SOGGA11 run on Sn3CaS4 (Cmmm), P_S (next to 2 Ca and 4 Sn), 1 in 16 (remark: doubtful: it includes the strain energy of another functional's geometry) finished: ΔE_sub = 1.2 eV
r2SCAN+SOC run on Mg4Pd3In (P4/mmm), Tl substituting for In, 12.5% Tl finished: average DOS within approximately ±0.4 eV of the Fermi level = 0.320 states/eV per atom
DFT (r2SCAN) run on TaMo5 (P-3m1), (10-10) surface, 3.9 Å film finished: calculated band-gap energy = 0.0 eV
hybrid DFT (HSE06) run on IrRu5Nb4 (P-1), neutral Ir_Nb (12-fold site), 30-atom cell, from the pure elements (remark: doubtful: it includes the strain energy of another functional's geometry) finished: formation enthalpy = 1.1 eV